Calculated properties

According to DFT (r2SCAN), the (170) facet of In2IrLa (Cmcm) has a surface energy of 0.9 J/m².
According to DFT (r2SCAN), Aurivillius-phase Ta2Bi2SrO9 (Cmc2_1) has an electronic permittivity by r2SCAN of 5.18. In the lab, it shows an electronic permittivity of 5.3.
According to r2SCAN+D4, YB (R-3m) has a bulk modulus of 84 GPa.
According to the study of doping limits (r2SCAN+rVV10, against HSE06's band edges), ordered MgTe0.75S0.25 (P-43m) has a n-type doping limit below the conduction-band bottom of -0.54 eV, a p-type doping limit above the valence-band top of 0.57 eV and a lower doping limit of -0.54 eV.
At the r2SCAN+rVV10 level, Hf4SiC2 (Cmcm) shows a formation energy of -0.9 eV per atom.
According to r2SCAN+U, Ni11Zn2O13 (Immm) has a largest atomic moment of 1.67 μB, a magnetisation of 0.00 T and a lead of parallel spins over the best other order of -95 meV per magnetic atom.
At the DFT-LDA level, Hf5O2N5 (C2/m) shows a formation energy of -2.4 eV per atom.
At the r2SCANh level, Zn8O2(AsO3)(BO3)2(OH)3 (C2) shows a volume of 13 Å³ per atom.
According to r2SCAN+rVV10, CuAg4Br5 (R3m) has a density of 5.38 g/cm³, an energy above competing phases of 81 meV/atom and a cohesive energy of 2.76 eV/atom.
At the DFT (PBEsol) level, Zr5YN6 (C2/m) shows a density of 7.18 g/cm³, an energy above competing phases of 13 meV/atom and a states at Fermi level of 0.31 per eV per atom.
According to DFT (r2SCAN), Ba2Ge5Si3O18 (P-6) has a shear modulus of 61 GPa and a Young's modulus of 157 GPa.
At the r2SCAN+rVV10 level, the (10-17) surface of RbScO2 (R-3m) shows a surface energy of 0.8 J/m².
At the DD-r2SCANH with spin-orbit coupling level, Bi2BaO4 (C2/m) shows an excess of the least direct gap over the band gap by DD-r2SCANH of 0.03 eV.
At the DFT (r2SCAN) level, BaSnSb2 (I4/mcm) shows a shear modulus of 19 GPa and a Young's modulus of 49 GPa.
At the r2SCAN+rVV10 level, PdTa2 (Fmmm) shows a magnetic moment of 0.0 μB per atom.
At the DFT (r2SCAN) level, Ta8TiZr7C16 (P-1) shows a volume of 12 Å³ per atom.
At the band alignment in G0W0 (on r2SCAN's bands) level, the (010) surface of K2GeAs2 (Ibam) shows an ionisation energy by G0W0 of 3.80 eV and an electron affinity by G0W0 at the most stable face of 1.83 eV.
At the DFT (r2SCAN) level, the (110) surface of Pb24Ti7GeO40 (P1) (remark: perhaps lowered by a distortion) shows a surface energy of 0.6 J/m².
According to DFT (r2SCAN), a V_O^{0} center in GaLuO3 (P6_3cm) has a change of the net moment by a vacancy of 0.00 μB.
According to r2SCAN+U, LaMn3V4O12 (Im-3) has a density of 5.54 g/cm³.
According to r2SCAN+rVV10, CdCaSe2 (P-4m2) has a volume of 32 Å³ per atom.
At the r2SCAN+U level, Nb18Ti5MnO36 (P3) shows a formation energy of -2.8 eV per atom.
At the HSE06 (on a learned potential's structures, which DFT didn't relax again where its forces were small, with any size correction from that potential's own relaxations, and in HSE06's lattice) level, GeV2O6 (P-1) (remark: here with no correction for the supercell's size) shows a migration barrier for O by vacancies along the easiest path, by HSE06 of 0.66 eV.
According to DFT (r2SCAN), Sn3GeO8 (Immm) has a formation energy of -1.8 eV per atom.
At the DFT (r2SCAN) level, Ta3Fe8Al (P3m1) shows a bulk modulus of 184 GPa.
At the DFT (r2SCAN) level, MnGa35N36 (Cm) shows a bulk modulus of 195 GPa.
At the the study of adsorption in HSE06 (starting from r2SCAN's structures) level, the (001) surface of CuGa3As2Te2 (P-4m2) shows an adsorption energy of C by HSE06 of 4.56 eV.
At the DFT (r2SCAN) level, the (20-21) facet of Rh3ScSi2 (P6/mmm) (remark: perhaps lowered by a distortion) shows a surface energy of 1.7 J/m².
According to HSEsol, Al7Ga8InAg16Se32 (I-4) has a volume of 24 Å³ per atom.
According to DFT (r2SCAN), IrNiLa (Imma) has a density of 12.26 g/cm³, an energy above competing phases of 5 meV/atom, a cohesive energy of 5.80 eV/atom and a states at Fermi level of 0.67 per eV per atom.
At the r2SCAN+rVV10 level, the (0001) facet of SiAs4Te7 (P-3m1) shows a semilocal electron affinity of 4.35 eV and a semilocal ionisation energy of 4.54 eV.
At the DFT (r2SCAN) level, the (010) facet of InIrMg (Pmmm) shows a surface energy of 1.1 J/m².